DFT results

## fluorinated (001) surface of monoclinic HfO2 with a bridging F coverage of 7.6 nm⁻², C atom (bonded to 3 H and C; one of 2 alike) of intact adsorbed acetylacetone (enol), adsorbed at a surface density of 0.95 × 10¹⁴ per cm²
HSE06 ΔSCF on r2SCAN+rVV10 geometries results
remark: its lab check passed, but had no case like this; one of several forms of this termination; the surface is metastable, as it has a lower form
C 1s BE (vs. E_vac of the adsorbate-free surface, one-point calibration to experiment): 291.26 eV